1. LiLuNaS4Sb (space group P2/m, No. 10): GGA-PBEsol hole mass (harmonic mean over directions) 0.337 m_e
2. S4Sc4Te3 (space group C2/m, No. 12): r²SCAN electron effective mass 0.30 m_e
3. NaNbSe2 (space group P-6m2): HISS+SOC (remark: without LO-TO splitting) highest zone-center phonon 330 cm-1
4. 1T-niobium diselenide, +1.2% axial strain in the [1-100] direction: PBEsol+DMFT largest lasting moment of a d shell in the paramagnet 0.186 μB, largest instantaneous moment of a d shell 1.708 μB, mass enhancement of the quasiparticles 1.126
5. Cd2GeSe4 (space group P1, No. 1): r²SCAN density 5.163 g/cm³, mean distance to the nearest neighbour 2.450 Å, lattice constant a 6.935 Å, lattice constant b 6.941 Å, lattice constant c 8.487 Å
6. IKNiO6 (space group P312, No. 149): GGA-PBEsol elastic constant C33 55.20 GPa, elastic constant C44 15.76 GPa, Poisson's ratio (Hill average) 0.279, longitudinal speed of sound in a polycrystal 4.910 km/s, transverse speed of sound in a polycrystal 2.719 km/s, elastic Debye temperature 370.9 K
7. AgCuGeHgS4 (space group I-4, No. 82): PET-MAD-S 1.6 (machine-learned potential) shear modulus (Hill average) 19.93 GPa, Young's modulus (Hill average) 54.07 GPa, elastic constant C11 80.82 GPa, elastic constant C12 57.55 GPa, elastic constant C13 53.86 GPa, elastic constant C33 73.27 GPa
8. C2GaMo3 (space group P63/mmc, No. 194): HSE03 calculated band gap 0.00 eV
9. Fe3Pt2PdNi2 (space group Pmmm): SevenNet-0 (machine-learned potential) (remark: doubtful: it relaxed to a cell whose proportions differ from the given one's by over 8%; without LO-TO splitting) highest zone-center phonon 242 cm-1
10. La3CeCu2O8 (space group Amm2), at 4 GPa: GGA-PBEsol volume 13.3 Å³/atom
11. Mn4Se8Sn (space group R-3m, No. 166), opposite spins on successive (10-10) layers: r²SCAN magnetic moment 0.06 μB/atom
12. Ca3HfO8Sr3 (space group C2/m, No. 12): CHGNet 0.3.0 (machine-learned potential) volume 16.4 Å³/atom
13. AlMgNbOs (space group F-43m, No. 216): HSE (remark: doubtful) hole mass (harmonic mean over directions) 0.457 m_e
14. Ag2Au5Mg (space group I4/mmm, No. 139): GGA-PBEsol calculated band gap 0.00 eV
15. CoPd2PtSi5 (space group P3m1, No. 156), +1.5% axial strain in the [0001] direction: r²SCAN mean transverse strain -0.568 %
16. Co7Al (space group Fm-3m), +1.6% biaxial strain in the (001) plane, other dimensions held: r²SCAN mean distance to the nearest neighbour 2.524 Å, shortest distance from Co to its first shell of neighbours 2.524 Å, longest distance from Co to its first shell of neighbours 2.544 Å
17. Ca2Ni3CuGaSi (space group P3m1): HSE density of states within about 0.2 eV of the Fermi level 0.410 states/eV per atom
18. Ga2Rh2Sr (space group Fddd, No. 70): r²SCAN formation energy -0.77 eV/atom
19. Br6GeSr (space group Fm-3m, No. 225): evGW0@r2SCAN calculated band gap 3.02 eV
20. cadmium oxide (CdO) (space group Fm-3m, No. 225), +2.25% uniaxial deformation along [001], cell otherwise fixed: HSE03 calculated smallest direct gap 1.755 eV [lab value: unstrained CdO (Fm-3m): smallest direct gap 2.2 eV]
21. Cd4MgSTe4 (space group Cm, No. 8): vdW-DF (remark: doubtful) hole mass (harmonic mean over directions) 0.208 m_e
22. alpha-yttrium disilicate, +1% uniaxial deformation along [001], cell otherwise fixed: GGA-PBEsol (remark: without LO-TO splitting) highest zone-center phonon 1011 cm-1
23. Br6MgSbTl (space group P312, No. 149): vdW-DF3-opt2 formation energy -1.20 eV/atom
24. Cd2HgMg2S4Se (space group C2), C2 order with 61% unlike pairs: r²SCAN density 5.616 g/cm³, mean distance to the nearest neighbour 2.654 Å, lattice constant a 6.672 Å, lattice constant b 19.25 Å, lattice constant c 6.668 Å, β of the conventional cell 109.8 °
25. TiVB2 (space group Pmc21), at 10 GPa: GGA-PBEsol density of states within about 0.2 eV of the Fermi level 0.413 states/eV per atom
26. Cu2HfMgTe4 (space group I-42m, No. 121): GGA-PBEsol bulk modulus 52 GPa
27. CrFe2Ni5 (space group I4/mmm, No. 139), ε_biax = -3% in the (001) plane, all other strains zero: SCAN+rVV10 density of states within about 0.2 eV of the Fermi level 0.840 states/eV per atom, spin polarisation near the Fermi level -3.95 %, largest spin moment on one atom 2.691 μB
28. C2H8ClNOPb (space group P-1, No. 2): HSE06+D3(BJ) calculated smallest direct gap 3.647 eV, shear modulus (Hill average) 3.32 GPa, Young's modulus (Hill average) 8.66 GPa, Poisson's ratio (Hill average) 0.302
29. selenium trioxide (SeO3) (space group Cmcm, No. 63), at 2 GPa: r²SCAN calculated band gap 2.62 eV
30. Mo2PtSe8V (space group P2/m, No. 10): SOGGA magnetic moment 0.10 μB/atom
31. Gd3S2F4 (space group I4/mmm), +3% uniaxial strain along [001]: PBEsol+SOC magnetic moment 2.25 μB/atom
32. CoFe3Ni12 (space group P4/mmm, No. 123): GGA-PBEsol elastic constant C13 181.7 GPa, elastic constant C33 322.8 GPa, elastic constant C44 153.9 GPa, largest spin moment on one atom 2.863 μB, Poisson's ratio (Hill average) 0.289, longitudinal speed of sound in a polycrystal 6.442 km/s